Computed values

Task: estimate the GGA-PBEsol result for the Co-Ru-Sn compound CoRu₅Sn₆ (#12) (-1.2% biaxial strain in the (001) plane) (remark: doubtful).
Answer: magnetic moment 0.2 μ_B/atom

Task: estimate the MACE-MPA-0 (machine-learned potential) result for MnPtSi2 (P21).
Answer: heat of formation -0.5 eV per atom

Task: estimate the GGA-PBEsol result for cesium potassium niobium oxide (CsKNb₂O₆) (#38).
Answer: CBM effective mass 0.62 m0

Task: estimate the TASK result for MgIn₂SiO₆ (#148).
Answer: calculated band gap Eg 3.7 eV

Task: estimate the r²SCAN result for Pd2In3 (P-3m1) (-2.4% biaxial strain in the (0001) plane) (remark: doubtful).
Answer: strain energy Es 15.09 meV atom⁻¹

Task: estimate the GGA-PBEsol result for Mn₂Ti₂CSi₂ (#139) (on the lattice of Mn2Zr2CSi2).
Answer: polycrystalline shear wave velocity 4.074 km s⁻¹ and θD^el 562.4 K

Task: estimate the MACE-MPA-0 (machine-learned potential) result for titanium molybdenum cobalt silicide (Ti₃MoCo₂Si₃) (#38).
Answer: volume per atom 14 Å³ per atom

Q: What does PET-OMat-S (machine-learned potential) give for the Cr-Ag compound CrAg₃ (#221)?
A: The lowest optical phonon frequency at Γ (imaginary shown as negative) is 102.0 cm-1.